DFT results

## YHBrI [P-3m1]
MS-B86bl results
computed band gap: 3.46 eV

## Na2FeSnSe4 [I-4]
r2SCAN results
remark: not the ground state
computed band gap: 0.58 eV

## MnRu2PtNi4 [P4/mmm]
LDA results
computed band gap: 0.00 eV

## NiPtCu6 [P4/mmm]
HSE06 results
computed band gap: 0.00 eV

## germanium(IV) sulfide (GeS2) [P4_2/nmc], external pressure of 1 GPa
r²SCAN50 results
computed band gap: 5.07 eV
expt.: GeS2 (phase not stated) at ambient pressure: band gap = 3.4 eV

## Sc2ZrAs3 [I4/mmm], keeping the Sc2TiAs3 lattice
SCAN+rVV10 results
computed band gap: 0.00 eV

## BaSr3Ca4Bi4S2 [Amm2]
HSE06 results
computed band gap: 1.24 eV

## TaPt4S7Se3 [P3m1], +2.25% shear strain between [1-100] and [0001]
HSE06+D3(BJ) results
computed band gap: 0.00 eV